r2SCAN gives Ti3C2P in P63/mmc an electronic DOS at the Fermi energy of 0.38 per eV per atom.

r2SCAN gives U2FeAl20 in I-42m an electronic DOS at the Fermi energy of 0.45 per eV per atom.

r2SCAN predicts that trigonal CaY3Pt8 in P3m1 has an electronic DOS at the Fermi energy of 0.54 per eV per atom.

r2SCAN gives tetragonal BaRu4Sn6 in I-42m an electronic DOS at the Fermi energy of 0.53 per eV per atom.

r2SCAN gives La2Cu6P3 in P-62m an electronic DOS at the Fermi energy of 0.45 per eV per atom.

r2SCAN predicts that Y2Ir4GaSn3 in P-4m2 has an electronic DOS at the Fermi energy of 0.62 per eV per atom.

r2SCAN predicts that rhombohedral ordered Sr0.75Ca0.25Rh2 in R3m has an electronic DOS at the Fermi energy of 0.75 per eV per atom.

r2SCAN predicts that tetragonal MnNi5Zn4 in P4/mmm has an electronic DOS at the Fermi energy of 0.37 per eV per atom.

r2SCAN gives orthorhombic Y5Cr2C7 in Cmmm an electronic DOS at the Fermi energy of 0.29 per eV per atom.

r2SCAN predicts that tetragonal La2Pd4AuSn3 in P-4m2 has an electronic DOS at the Fermi energy of 0.60 per eV per atom.

r2SCAN predicts that orthorhombic Y3AuC in Pnma has an electronic DOS at the Fermi energy of 0.80 per eV per atom.

r2SCAN gives monoclinic Y3Pt4In2 in C2/m an electronic DOS at the Fermi energy of 0.53 per eV per atom.